Simulation summary

OH⁻-mediated Zr–O bond scission in the ZrO₂ model cluster Zr(OH)₃-OZr(OH)₃ in water, 3 further explicit waters, etchant at 1 mol/L, hydrolysis / ωB97M-V/C-PCM//B3LYP-D4 (remark: this method missed its lab check; includes the metal's uptake of water; the metal may hold too few waters; forms with a further bridge, which can be much lower, were left out) / G(reactant complex) − G(separated reactants) at 25 °C: -142.3 kJ/mol / Gibbs free energy of activation for Zr–O bond cleavage at 25 °C relative to the separated reactants: -84.6 kJ/mol / Gibbs free energy of the product complex relative to the separated reactants at 25 °C: -125.7 kJ/mol